Simulation summary

We ran DFT-LDA on CdSnO3 crystallized in a perovskite lattice (SG Pnma, σij = 0, pseudocubic a ≤ b ≤ c) (remark: the same calculation in r2SCAN+rVV10 missed its lab check) and found that its soft phonon frequency for polarization along a is 86 cm⁻¹, its soft TO mode frequency for E ∥ b is 86 cm⁻¹, its soft-mode wavenumber along c is 38 cm⁻¹, its fractional soft-mode contribution to ε_ion along a is 0.11, its relative weight of the soft mode in the phonon part of the permittivity (E ∥ b) is 0.11 and its relative contribution of the soft mode to the lattice dielectric constant along c is 0.92. We ran DFT-LDA on rutile TiO2 with 1 Ga for Ti and 1 V for Ti in 8 formula units (lowest arrangement found, stress-free, space group P1, the ideal rutile cell's axes a ≤ b) (remark: the same calculation in r2SCAN+rVV10 missed its lab check; the cell is polar, so this may be a frozen ferroelectric's response; undoped rutile TiO2 comes out much too soft) and found that its soft phonon frequency for polarization along a is 84 cm⁻¹, its soft TO mode frequency for E ∥ b is 84 cm⁻¹, its soft-mode wavenumber along c is 199 cm⁻¹, its fractional soft-mode contribution to ε_ion along a is 0.13, its relative weight of the soft mode in the phonon part of the permittivity (E ∥ b) is 0.24 and its relative contribution of the soft mode to the lattice dielectric constant along c is 0.41. When TiO2 with a rutile-type crystal structure ((100) film strained 25% of the way to the lattice of WO2, space group Pnnm, the ideal rutile cell's axes) is calculated with r²SCAN+rVV10 (remark: this method missed its lab check; r2SCAN+rVV10 missed a lab check of how strain shifts anatase's soft mode; undoped rutile TiO2 comes out much too soft), the soft phonon frequency for polarization along a is 123 cm⁻¹, the soft TO mode frequency for E ∥ b is 109 cm⁻¹, the soft-mode wavenumber along c is 132 cm⁻¹, the fractional soft-mode contribution to ε_ion along a is 0.98, the relative weight of the soft mode in the phonon part of the permittivity (E ∥ b) is 0.99 and the relative contribution of the soft mode to the lattice dielectric constant along c is 1. When rutile TiO2 with 1 Hf for Ti in 8 formula units (stress-free, space group C2/m, the ideal rutile cell's axes a ≤ b) is calculated with r²SCAN+rVV10 (remark: this method missed its lab check; undoped rutile TiO2 comes out much too soft), the soft phonon frequency for polarization along a is 52 cm⁻¹, the soft TO mode frequency for E ∥ b is 52 cm⁻¹, the soft-mode wavenumber along c is 77 cm⁻¹, the fractional soft-mode contribution to ε_ion along a is 0.28, the relative weight of the soft mode in the phonon part of the permittivity (E ∥ b) is 0.28 and the relative contribution of the soft mode to the lattice dielectric constant along c is 0.55.